DFT results

## Ca2RuPtO6 (space group C2/m, no. 12)
PBEsol results
computed band gap: 0.00 eV

## ZrP2 (space group P6/mmm), on the lattice of ZrGa2
HISS results
computed band gap: 0.00 eV